Computed values

C6H6_ad + O_ad → cyclo[CCHCHCHCHCH]_ad + OH_ad on Rh(211) was studied in RPBE//rev-vdW-DF2 (remark: not checked against measurements), where its reaction energy with each species adsorbed separately equals 0.49 eV.
Within DFT-r2SCAN, an O atom (bonded to 2 Ga and 2 Zn at 1.85 to 2.23 Å) in amorphous InGaZnO4 of low density (5.24 g/cm³) (defect-free, quenched sample 7) (remark: such values missed their lab check; a learned potential made the glass) is found to have a nuclear quadrupole coupling constant C_Q of ¹⁷O of 3.05 MHz and an electric-field-gradient (EFG) asymmetry η of 0.78.
Within scalar-relativistic MP2, a two-atom system of uncharged Xe and Lu in free space (lowest-energy state found, with respect to the isolated atoms) (remark: not checked against measurements) is found to have an E_int at R = 2.2 Å of 4.402 eV, an E_int at R = 2.4 Å of 2.421 eV, an E_int at R = 2.6 Å of 1.261 eV and an E_int at R = 2.8 Å of 0.645 eV.
The band of the bend of NH bonded to two Si (one mode per cell) at the reacting site after the step N-MoF5* + N2H4 → N-MoF4(NHNH2)* + HF (earlier: MoF6 binds at N-H and loses F as HF; one surface proton had also moved) on β-phase Si3N4 (0001) surface with areal densities of 6.0 NH2/nm² and 6.0 NH/nm² (cell area 1.5 nm²) was studied in DFT-PBEsol (remark: such values missed their lab check in r2SCAN+rVV10; the product may have lower forms), where its wave number (harmonic) equals 1127 cm⁻¹.
Within B2GP-PLYP-D3(BJ)//ωB97X-D3(BJ), the gas-phase DEA reaction IrBr3 + e⁻ → IrBr2⁻ + Br (remark: not checked against measurements) is found to have a minimum energy thermochemically required for the reaction at 0 K of -0.98 eV.
the second transition state in the aqueous cleavage of the Sn-O bond of Sn(OH)3-OGa(OH)2(H2O) (a cluster model of an oxide of In, Ga, Zn or Sn, such as IGZO or ITO) by HCl (3 further explicit waters, etchant at 1 mol/L, its parts already together, a path on which the metal first binds the new group; at this point: 2 H transfers) was studied in ωB97M-V/SMD//B3LYP-D4, where its Sn–O(leaving group) Wiberg bond index equals 0.48, its IAO charge on the central Sn atom equals 1.84 e and its IAO-derived partial atomic charge on the O being displaced equals -0.91 e.
Within rev-vdW-DF2 on r2SCAN+rVV10 geometries, the reaction B-O + NH3 → B-NH2 + H-O of one molecule with one B-O bond in Si28B6P4O75 model of BPSG with three B and two P for every 14 Si (one typical scissile bond of 1.37 Å, first coordination shell of the attacked B: 3 O, of the leaving O: 1 B and 1 Si subtending 138°) (remark: barely checked against measurements; the glass is a bond-switching model; probably about 0.2 eV too low, to judge by coupled cluster on molecules) is found to have a saddle-point energy (isolated molecule + pristine glass taken as zero) of 0.95 eV and a reaction barrier measured from the molecule's most stable state beside the bond of 1.60 eV.
A surface Ru atom (bonded to 2 H and 9 Ru, and to Si of the adsorbate; 1.1 Å below the adsorbate-free surface's top heavy atom) beside reacted SiH3(NiPr2) (split into C6H14NSi (on O and Ru) and 3 × H (on Ru)) on O-precovered Ru(0001) (0.25 ML, hcp sites, 2×2) (0.99 nm⁻² coverage) was studied in RPBE ΔSCF on r2SCAN+rVV10 geometries (remark: its lab check passed, but had no case like this; other products may be lower), where its Ru 3d5/2 core-electron binding energy (CEBE) from EF on a scale anchored to one measured line equals 279.73 eV and its ruthenium 3d5/2 core-electron binding energy shift (ΔCEBE) from the same level in the substrate equals -0.27 eV.
Within harmonic transition-state theory on rev-vdW-DF2, dissociation of adsorbed SiH3OC(CH3)(CHC(CH3)(O)) into acac* and SiH3* on Mo(321) (acac: acetylacetonate) (remark: this method missed its lab check on barriers; a lower, chelated state may have been missed; it probably has a faster way to split) is found to have a decadic logarithm of the forward rate coefficient in s⁻¹ at 200 °C of 12.2, a decadic logarithm of the forward rate coefficient in s⁻¹ at 300 °C of 12.4 and a decadic logarithm of the forward rate coefficient in s⁻¹ at 400 °C of 12.5.
A C atom (in C5HF6O2; bonded to O and 2 C, and to O of the surface) of reacted hexafluoroacetylacetone (enol) (split into C5HF6O2 (on Ga and O) and H (on O)) on beta-Ga2O3 (010) (clean surface) (0.73 nm⁻² coverage) was studied in r2SCAN+rVV10 (remark: the surface is metastable, as it has a lower form; other products may be lower), where its bonded C–O distance equals 1.35 Å, its d(C–C) equals 1.56 Å, its r(C_ads–O_surf) equals 1.49 Å and its perpendicular height above the outermost heavy atom of the adsorbate-free substrate equals 1.4 Å.
gaseous Rh(MeCp)(C2H4)2 (name: bis(ethylene)(methylcyclopentadienyl)rhodium) was studied in binary-encounter-Bethe (BEB) theory on Hartree-Fock orbitals with an ωB97M-V threshold (remark: not checked against measurements; Hartree-Fock's electronic state may differ from DFT's), where its k_ion (Maxwellian electrons, kBT = 2 eV) equals 1.3e-15 m³/s, its k_ion (Maxwellian electrons, kBT = 3 eV) equals 7.9e-15 m³/s, its k_ion (Maxwellian electrons, kBT = 5 eV) equals 4.3e-14 m³/s and its k_ion (Maxwellian electrons, kBT = 10 eV) equals 2.1e-13 m³/s.
Within DFT-r2SCAN, zinc substituted for silicon at the (112)[1-10] symmetrical tilt grain boundary in C11b-structured MoSi2 (lowest-energy site, one solute atom per 0.82 nm²) is found to have a r_min(Zn–Si) measured from the solute of 2.24 Å, a r_min(Zn–Mo) measured from the solute of 2.55 Å, a Q_Bader(Zn solute) of -0.08 e and an atomic volume of the Zn solute (Voronoi) of 14.1 Å^3.